{"compound": "Ti5Ta2Nb2", "space_group": "P-1", "method": "r²SCAN", "bulk modulus [GPa]": 135}